crystal  space group  system  functional  remark  result
PbPo  Fm-3m  -  r2SCAN  -  lowest antisite pair formation energy 2.04 eV
Nb3C2  Immm  -  r2SCAN  -  ΔHf -0.6 eV/atom
Nb3AsTe3(12-31)  P63/m  -  r2SCAN+rVV10  -  γ_surf 0.9 J m⁻²
Ba3TaAs3O  Pnma  Ge_As defect  the study of a defect (r2SCAN+rVV10, along one configuration coordinate)  -  defect luminescence FWHM at 300 K 0.26 eV; Huang-Rhys factor of the defect 8.5
Dy4Se3  R-3m  -  r2SCAN+rVV10  4f moments left out  total magnetic moment per atom 0.0 μ_B/atom
HgSnS  P21/m  -  r2SCAN+rVV10  -  volume per atom 27 Å³ per atom
Ba2MgO3(10-1)  C2/c  -  the study of adsorption in HSE06+D4 (starting from r2SCAN's structures)  -  adsorption energy of fluorine from HSE06 with the D4 dispersion correction 0.061 eV
Ti5N2  C2/c  -  r2SCAN+rVV10  -  elongation of the Wulff polyhedron 1.08; flatness of the equilibrium crystal shape 1.03; percentage of total facet area from the dominant form in the equilibrium morphology 25 %; area-averaged γ of the equilibrium crystal shape (ECS) 2.599 J m⁻²; energy of formation for a particle 5 nanometres in size -0.994 eV/atom; Wulff shape sphericity Ψ 0.95